Calculated properties

crystal & space group & case & theory & result \\
\hline
Fe₅Co₂MnNi₂ & P4/mmm & under uniaxial strain of -3% in the [100] direction & CHGNet 0.3.0 (machine-learned potential) & atomic volume 11 Å3/atom \\
PbSi₂N₄ & I-42d & fixed GeSi₂N₄ cell & GGA-PBE & lowest q = 0 optical phonon frequency ν_opt (minus sign if imaginary) 76.75 1/cm; average electronic part of the relative permittivity 6.593; n_avg (long-wavelength limit, mean over directions) 2.568 \\